The Mössbauer hyperfine parameters of 237Np in CoNpGe (P-1) was studied in DFT-r2SCAN, where its Np Mössbauer shift δ (w.r.t. NpAl2) equals 4 mm/s.